crystal, space group, functional, result
Cu2Ag7, I4/mmm, r²SCAN, interband imaginary permittivity ε″ at 3 eV 2.4; interband imaginary permittivity ε″ at 5 eV 3.9
Y2MgRu2, Immm, r²SCAN, G 34.6 GPa; elastic modulus (E) 91.9 GPa; Poisson's ratio σ 0.33; crystallographic density D_x 6.36 g/cc; incompressibility K 88.1 GPa; universal anisotropy index (5G_V/G_R + K_V/K_R − 6) 0.27
K3Ce2HfS6, C2/m, r²SCAN+rVV10, distance between the nearest hafnium and sulfur atoms 2.61 Å; distance between the nearest cerium and sulfur atoms 2.86 Å; distance between the nearest potassium and sulfur atoms 3.10 Å
CsCeTeS, P-6m2, r²SCAN+rVV10, number of 5p electrons per cesium atom in filled states 6.0; VBM-referenced center of mass of the occupied Cs 5p partial DOS -9.43 eV; number of 5d electrons per cerium atom in filled states 1.7; number of 4f electrons per cerium atom in filled states 1.2; VBM-referenced center of mass of the occupied Ce 4f partial DOS -0.19 eV; number of 5s electrons per tellurium atom in filled states 1.7